formula  case  functional  remark  result
alpha-cristobalite SiO2 (101) surface, single silanol coverage 4.9 /nm²  reaction O-AlMeCl* + H2O + H2O → O-AlCl(OH)* + CH4 + H2O (co-reactant's ligand exchange; following O-H* + AlMe2Cl → O-AlMeCl* + CH4; the grafted Al is bonded to one O and one OH of the surface), 1.63 nm² cell  ωB97M-V//r²SCAN+rVV10 with a CCSD(T) cluster correction  not checked against measurements  co-adsorption energy of both molecules before reaction (negative if bound) -1.58 eV; reaction energy (from the separated reactants to the separated products) -0.67 eV; reaction energy (from the separated reactants to the adsorbed products, before desorption) -2.36 eV; desorption energy of both gaseous products 1.69 eV
Si(111):H with one H per top Si  etch step (*Si)2Si(OH)2 + H2O(g) + NH3(g) → (*Si)Si(OH)3 + *SiH + NH3(g) (H2O breaking the Si-Si back bond, with NH3 as the proton's relay; once the site has reacted with 1 H2O), 1.15 nm² cell  HSE06-D3(BJ)//r²SCAN+rVV10  not checked against measurements  co-adsorption energy of both molecules before reaction (negative if bound) -0.98 eV; reaction energy (from the separated reactants to the separated products) -0.63 eV; reaction energy (from the separated reactants to the adsorbed products, before desorption) -1.21 eV; desorption energy of the gaseous product 0.58 eV
β-Si3N4(0001) with 6.0 NH2 and 6.0 NH per nm²  etch step (*N)2(*NH)Ge(NH2) + HF(g) + H2O(g) → (*N)2(*NH)GeF + H2O(g) + NH3(g) (HF replacing NH2, with H2O as the proton's relay; Ge in place of the reacting Si atom), 1.50 nm² cell  RPBE//r²SCAN+rVV10  not checked against measurements  co-adsorption energy of both molecules before reaction (negative if bound) -0.70 eV; reaction energy (from the separated reactants to the separated products) -0.81 eV; reaction energy (from the separated reactants to the adsorbed products, before desorption) -0.92 eV; desorption energy of both gaseous products 0.11 eV